Mo4Co2NbTa2 in C2/m by DFT-PBEsol -> magnetization M 0.25 μB/atom
Ir5Mn, slab cut parallel to the (010) plane, about 11 Å thick, with cobalt in place of the outermost iridium by DFT-PBEsol -> magnetization M 0.82 μB/atom
Pt4NiCu5, (100) film, about 13 Å thick (on the ordered crystal's own axes), with Ru for the outermost Cu by DFT-PBEsol -> magnetization M 0.19 μB/atom
AlCu3Nb2(10-10) surface in P6_3/mmc, 8.5 Å thick by HSE12s -> magnetization M 0.05 μB/atom
CuAsF5 in C2/c, sheet, 1 layer by DFT (LDA) (remark: not the ground state) -> magnetization M 0.00 μB/atom
Cr3NAs in I4/mcm by HSE12 -> magnetization M 0.78 μB/atom
B1 PuTe(110) surface, 8.7 Å thick by PBEsol+SOC -> magnetization M 2.73 μB/atom
CoBaTe2O8(100) surface in C2/m, 8.4 Å thick by r2SCAN+rVV10 -> magnetization M 0.25 μB/atom
Sn3U(111) surface in Pm-3m, 10.5 Å thick by DFT-HSE06 (remark: not the ground state; doubtful) -> magnetization M 0.67 μB/atom
Au2EuGe2(100) surface in I4/mmm, 8.8 Å thick by DFT-HSE06 -> magnetization M 1.41 μB/atom
CrAgSrTe3 in P2_1/m by TASK -> magnetization M 0.50 μB/atom
Co2Mo(001) surface in Cmcm, 10.2 Å thick by DFT-HSE06 -> magnetization M 1.00 μB/atom
2H-VSe2 in P63/mmc, sheet, 1 layer by rVV10 -> magnetization M 0.33 μB/atom
VCsI3(10-10) surface in P6_3/mmc, 13.8 Å thick by HSE12 (remark: not the ground state) -> magnetization M 0.60 μB/atom
Ni8Pd6PtFe in Cmmm by DFT-HSE06 -> magnetization M 0.89 μB/atom
CmO2(110) surface in Fm-3m, 9.5 Å thick by DFT-r2SCAN -> magnetization M 2.00 μB/atom